r²SCAN gives the neutral v<sub>V</sub> defect in NiV<sub>2</sub>F<sub>12</sub> (space group P-1, No. 2) (periodic cell with 45 atoms) (remark: doubtful: the run may have ended in a false, metastable or unconverged electronic or spin state) a total magnetization of the cell of 11 μB.
SevenNet-l3i5 (machine-learned potential) predicts that a neutral As vacancy (site 3 of 7) in In4GaAl2As7 (space group P1) (28-atom cell, from the pure elements) has an E<sub>f</sub> of 2.97 eV.
WC gives Rb<sub>2</sub>K<sub>2</sub>BeAs<sub>2</sub> (space group R-3m, No. 166) an effective mass of electrons of 0.22 m₀.
HSEsol gives GeSc<sub>2</sub>Te<sub>4</sub> (100) (space group I-4m2, No. 119) (8.7 Å thick film) a calculated E<sub>gap</sub> of 1.13 eV.
GGA-PBEsol gives Cs<sub>4</sub>Na<sub>2</sub>Li<sub>2</sub>Te<sub>3</sub>Se (space group Fmm2, No. 42) a static ε<sub>r</sub> of 10.5.
r²SCAN predicts that Ni<sub>2</sub>AuIn (100) (space group I-4m2, No. 119) (3.8 Å thick film) has a surface energy of 1.31 J/m2.
PET-MAD-S 1.6 (machine-learned potential) predicts that a neutral Pt-on-Au antisite in PtPd3Au2 (space group P4/mmm) (24-atom cell, from the pure elements) has an E<sub>f</sub> of 0.22 eV.
r²SCAN gives the Fe<sub>Co</sub> defect (site 1 of 8) in NbVCo<sub>2</sub>Ge<sub>2</sub> (space group Pm, No. 6) (sublattice concentration 1/16) an a-axis lattice constant of 7.891 Å, a unit-cell parameter b of 3.948 Å, a c lattice constant of 11.83 Å, a mean dopant-site bond length (CN = 8) of 2.435 Å and a volume change per atom of 0.266 %.
r2SCAN+D4 predicts that Mg2Cd4Zn2PTe7 (space group R3m) (middle pair) (remark: doubtful: the reference from which the result counts may be unsound) has a defect–defect interaction energy (negative if attractive) of -0.206 eV.
HSE gives the Au<sub>V</sub> defect (12-fold site) in V<sub>3</sub>B<sub>2</sub> (space group P4/mbm, No. 127) (sublattice concentration 1/18) a mean density of states in a window of roughly ±0.4 eV centred on E<sub>F</sub> of 0.293 states/eV per atom.
HSE gives Cu<sub>2</sub>HgSiS<sub>3</sub>Se (010) (space group Cm, No. 8) (3.9 Å thick film) a surface energy of 0.37 J/m2.
rMS-RPBEl gives ordered Ag<sub>2</sub>Te<sub>0.5</sub>Se<sub>2.5</sub> (space group I4/m, No. 87) (remark: doubtful: it includes the strain energy of another functional's geometry) a formation energy of 0.05 eV atom⁻¹.
GGA-PBEsol gives Na<sub>2</sub>SiN<sub>2</sub> (space group C2/m, No. 12) an a-axis lattice constant of 5.030 Å, a unit-cell parameter b of 5.010 Å, a c lattice constant of 6.527 Å, a ρ of 2.204 g/cm^3, a mean distance to the closest neighbouring atom of 1.940 Å and a mean interatomic distance between silicon and its 2 nearest neighbouring atoms of 1.612 Å.
r2SCAN+D3(BJ) gives a neutral As vacancy (site 3 of 4) in Te3As4 (space group C2/m) (42-atom cell, As-rich) (remark: doubtful: it includes the strain energy of another functional's geometry) an E<sub>f</sub> of 1.71 eV.
GGA-PBEsol predicts that the (11-20) surface of ZrAuIn (space group P63/mmc) (4.8 Å film) has a surface energy of 1.40 J/m2.
HSE predicts that Zn<sub>2</sub>SnGeN<sub>4</sub> (space group Pc, No. 7) (remark: doubtful: it includes the strain energy of another functional's geometry) has an excess enthalpy over a mechanical mixture of Pna21 ZnGeN<sub>2</sub> and Pna21 ZnSnN<sub>2</sub> of 4.410 meV per atom.
r²SCAN predicts that Ca<sub>4</sub>Ag<sub>2</sub>CN (space group Amm2, No. 38) has a mean density of states in a window of roughly ±0.4 eV centred on E<sub>F</sub> of 0.361 states/eV per atom and an excess enthalpy over a mechanical mixture of Cmcm Ca<sub>2</sub>AgN and Cmcm Ca<sub>2</sub>AgC of 2.327 meV per atom.
GGA-PBEsol predicts that Mg<sub>2</sub>Zr<sub>6</sub>Co<sub>3</sub>Ru<sub>5</sub> (space group Pm, No. 6) has a volume per atom of 15.8 Å^3/atom.
PET-OMat-S (machine-learned potential) predicts that Mn substituting for Pt in CoPt2Ni9 (space group P4/mmm) (1 in 8) has a substitution energy of -0.12 eV.
GGA-PBEsol gives the neutral V<sub>N</sub> defect (next to 2 Mo and 3 Zr) in ZrMoN<sub>2</sub> (space group P-6m2, No. 187) (32-atom simulation cell, with respect to the elemental phases) an E<sub>f</sub> of 1.92 eV.
GGA-PBEsol gives ZrAuGa (space group Pnma, No. 62) a formation energy of -0.68 eV atom⁻¹.
LDA gives 1T-chromium ditelluride a calculated E<sub>gap</sub> of 0.00 eV.
GGA-PBEsol predicts that K<sub>2</sub>HgSnSe<sub>4</sub> (001) (space group I-42m, No. 121) (10.4 Å thick film) has a CBM depth below vacuum of 4.98 eV.
GGA-PBEsol predicts that CrPt5 (space group Cm) has a formation energy of -0.06 eV atom⁻¹.